First-principles data

1. Ta2O5 (Pmmn, no. 59), Al_Ta defect, 6.25% Al-doped: EV93 (remark: doubtful: the moment doesn't fit the electron count, so bands are partly filled on this k-mesh) total spin magnetic moment of the cell 1.139 μ_B, highest spin magnetic moment among all atomic sites 0.760 μ_B